| Crystal | Symmetry | Case | Method | Remark | γ_surf [J/m²] |
|---|---|---|---|---|---|
| (011) orthorhombic Hf₃Ir₂CuInSb₂ surface | Imm2, no. 44 | - | r2SCAN | may be polar | 1.91 |
| (112) tetragonal CuZn₂NiS₄ surface | I-42m, no. 121 | - | r2SCAN | - | 0.71 |
| (010) orthorhombic AgNb₂Se₄ surface | Pnnm, no. 58 | - | r2SCAN | - | 0.35 |
| MnCo7 | Fm-3m | (111) surface | r2SCAN | - | 2.42 |